DFT results

Ta₂Nb₂AsP₃ (space group Pmm2)
functional: GGA-PBEsol
formation energy: -0.96 eV per atom

TiH₂, slab cut parallel to the (101) plane, ≈8 Å thick, H → F substitution at the outermost H sites
functional: GGA-PBEsol
density of states within about 0.2 eV of the Fermi level: 0.561 states/eV per atom

Zr₂VWS₈, nanosheet
functional: GGA-PBEsol
remark: not the ground state
work function: 5.53 eV

Hf₃ZrS₅Se₃ (space group Pm), neutral S vacancy (VS) (site 4 of 5), relative to the pure elements, supercell of 24 atoms
functional: PBE+D3(BJ)
formation energy: 4.31 eV

CuSnO₂ (space group P4mm), nanosheet, 5 ML
functional: PBE+D3(BJ)
remark: doubtful: the k-mesh, or the interpolation on it, may be too coarse
cleavage energy: 0.49 J/m²

SC16 AlAs, neutral Al vacancy (VAl), 32-site supercell, μ_Al at the Al-rich limit
functional: GGA-PBEsol
formation energy: 2.70 eV

Ga₂AlAsSb₂(100) (space group Imm2), 8.6 Å thick layer
functional: HSE06@PBE
calculated band gap: 1.04 eV

trigonal Se
functional: r2SCAN+D3(BJ)
lattice constant c: 5.021 Å
lab value: a = 4.364, c = 4.959 Å (trigonal A8, 298 K)

TiGeO₄(010) (space group Cmmm), 16.3 Å thick layer
functional: revPBE
calculated band gap: 1.10 eV

SrCdBr₄, nanosheet
functional: GGA-PBE
electron affinity: 4.18 eV

In₂Ga₂SSe₃ (space group P3m1), Ge dopant on a Ga site (GeGa) (site 2 of 2), substituted fraction x = 1/8
functional: PBE+D3(BJ)
lattice constant a: 3.874 Å
lattice constant c: 16.30 Å
mean distance from the doped site to its 4 nearest neighbours: 2.604 Å
change in volume per atom: 0.558 %

spherocobaltite (CoCO₃), neutral Co vacancy (VCo), 30 atoms per supercell
functional: GGA-PBEsol
remark: not the ground state
mean outward shift of the defect site's first shell of neighbours: 0.175 Å
largest shift of a host atom: 0.268 Å

LiMg₂Ag₃ (space group P3̄m1)
functional: MACE-MPA-0 (machine-learned potential)
formation energy: -0.25 eV per atom

β-Ga₂O₃(100) (space group C2/m), 17.9 Å thick layer
functional: revPBE+D3(BJ)
remark: doubtful: it includes the strain energy of another functional's geometry
surface energy: 0.81 J/m²

LaLuO₃, slab cut parallel to the (112̄0) plane, about 8 Å thick, orientation given in the ordered crystal's axes, with aluminum in place of the outermost lanthanum
functional: GGA-PBE
ionization energy: 6.68 eV

AlInSc₂O₆ (space group Cm)
functional: GGA-PBEsol
calculated band gap: 2.88 eV